Computed values

## ZnSiTe3 [R3m]
rev-vdW-DF2 results
density of states within about 0.2 eV of the Fermi energy: 0.496 states/eV per atom

## rhombohedral Ag3PdZn4 intermetallic [R-3m, no. 166]
DFT-PBE results
density of states within about 0.4 eV of the Fermi energy: 0.266 states/eV per atom

## cubic STO [Pm-3m, no. 221]
DFT (LDA) results
length of lattice vector a: 3.855 Å
experimental value: a = 3.9 Å (cubic perovskite, ceramic, 298 K, powder XRD)

## orthorhombic NbMo intermetallic [Cmmm, no. 65], (100) face, 6.5 Å slab
DFT-PBE results
density of states within about 0.2 eV of the Fermi energy: 1.890 states/eV per atom

## cubic Si4GeC3 [P-43m, no. 215], neutral Si vacancy defect, 32-atom cell, chemical potentials of the pure elements
DFT-PBEsol results
remark: doubtful
ΔE_f: 1.25 eV

## Ni2Pd2Pt2Si3 [Amm2]
WC results
remark: doubtful: it includes the strain energy of another functional's geometry
mixing enthalpy with respect to Amm2 Pd4Pt2Si3 and Amm2 Ni4Pt2Si3: 47.55 meV/atom

## D022-TiGa3
DFT-PBE results
density of states within about 0.2 eV of the Fermi energy: 0.374 states/eV per atom
average v_F: 5.408 10⁵ m/s

## orthorhombic calcium diantimonide (100) surface [Cmcm, no. 63], 6.8 Å slab
DFT-PBEsol results
density of states within about 0.2 eV of the Fermi energy: 0.518 states/eV per atom

## monoclinic Ga7PAs5Sb [Cm, no. 8], neutral interstitial Sb, 42-atom cell, chemical potentials of the pure elements
DFT (r2SCAN) results
ΔE_f: 4.37 eV

## orthorhombic GaAl2P2As [Imm2, no. 44]
DFT (r2SCAN) results
remark: doubtful: it includes the strain energy of another functional's geometry
ΔH_f: -0.64 eV/atom

## rhombohedral scandium carbide Sc4C3 [R-3m, no. 166], N dopant on a C site (6-fold site), 16.7% N doping
DFT-PBEsol results
remark: doubtful: the moment doesn't fit the electron count, so bands are partly filled on this k-mesh
M_tot per cell: 0.625 Bohr magnetons
maximum atom-resolved spin moment: 0.179 Bohr magnetons

## monoclinic ordered InTe0.125Se0.125S0.75 [Cm, no. 8]
DFT-PBE results
average volume per atom: 27.9 Å3/atom

## iron, (0001)-oriented film, ca. 10 Å thick
DFT-PBE results
remark: doubtful
E_vac − E_F: 5.18 eV

## L12 Pd3Pt
DFT (LDA) results
ΔH_mix from the Fm-3m end members Pt and Pd: -23.89 meV/atom

## trigonal Mo2Ta2CN3 [P3m1, no. 156], neutral Mo on the Ta site (next to 6 N), supercell size: 32 atoms
DFT-PBEsol results
density of states within about 0.4 eV of the Fermi energy: 0.318 states/eV per atom

## Co4Cu [Immm], (001) surface, 12.2 Å film
PET-OMat-S (machine-learned potential) results
surface energy γ: 2.53 J m⁻²